| formula | space group | case | theory | remark | result |
|---|---|---|---|---|---|
| Zr2PdGa | No. 123 | - | PET-OMat-S (machine-learned potential) | - | formation energy -0.57 eV per atom |
| SnC | R-3m | Li substituting for Sn, 1 in 14 | TPSS | - | density of states within about 0.4 eV of the Fermi level 0.170 states/eV per atom |
| ScNi2P2 | P-3m1 | neutral Ni-on-P antisite, 30-atom cell | HSE12s | - | density of states within about 0.4 eV of the Fermi level 0.514 states/eV per atom |
| alpha-TeVO4 | No. 14 | In dopant on a vanadium site (In(V)), 1 in 8 | DFT-HSE06 | - | calculated widest gap near the Fermi level 2.653 eV; calculated gap between filled and empty levels 2.653 eV; net spin moment of the cell 6 μB; largest spin moment on one atom 0.809 μB |
| YScRhPt | No. 99 | neutral missing Pt atom (v(Pt)), 32-atom cell | DFT-HSE06 | - | density of states within about 0.4 eV of the Fermi level 0.405 states/eV per atom |
| NbCrTe5 | No. 11 | - | DFT-HSE06 | - | density of states within about 0.4 eV of the Fermi level 0.173 states/eV per atom; spin polarisation near the Fermi level 15.48 %; largest spin moment on one atom 3.270 μB |
| Na2AgTlF6 | No. 146 | - | DFT-HSE06 | doubtful | calculated widest gap near the Fermi level 2.701 eV |
| RhTeBr | No. 156 | - | LDA+SOC | - | calculated band gap 0.33 eV |
| CaLaNiCu(010) slab | No. 38 | 5.9 Å film | DFT-r2SCAN | - | density of states within about 0.2 eV of the Fermi level 0.822 states/eV per atom |
| Fe2Co3Pt5 | P4/mmm | - | DFT-PBEsol | - | lattice constant a 2.671 Å; lattice constant c 18.43 Å |
| Fe7Al2 | No. 164 | - | DFT-PBEsol | - | density of states within about 0.4 eV of the Fermi level 0.892 states/eV per atom; spin polarisation near the Fermi level -6.63 %; largest spin moment on one atom 2.311 μB |
| BaScAuTe3(110) slab | No. 63 | 4.2 Å film | BEEF-vdW | doubtful: the cells may differ in a second way, such as a distortion that only some of them made, so their differences needn't come from the stated change | electron affinity 4.20 eV |
| Al6NP4As | Pm | - | mBJ | - | calculated widest gap near the Fermi level 0.965 eV; calculated gap between filled and empty levels 0.965 eV |
| SrCrMn2F8(100) slab | No. 65 | 10.5 Å film | r²SCAN+rVV10 | not the ground state | surface energy 0.54 J/m² |
| Ga2PSb | No. 1 | neutral H interstitial (H(i)), 32-atom cell | DFT (LDA) | - | calculated widest gap near the Fermi level 0.337 eV; calculated gap between filled and empty levels 0.000 eV |
| Ba2Sr3Ca4 | No. 12 | neutral missing Sr atom (v(Sr)) (next to 3 Ba, 7 Ca and 2 Sr), 36-atom cell, from the pure elements | DFT-HSE06 | doubtful: it includes the strain energy of another functional's geometry | formation energy 0.99 eV |